r2SCAN+rVV10 predicts that neutral antisite Se on the Te sublattice in Sc₄TeSe₃ (Pmmm, No. 47) (supercell of 32 atoms) has a N(E) within ~0.4 eV of EF of 0.629 states/eV per atom.

As measured, ZnSiAs2 (I-42d) has a band gap of 1.7 eV (chalcopyrite, 300 K, direct). HSE06 gives chalcopyrite zinc silicon arsenide a calculated bandgap energy of 1.82 eV.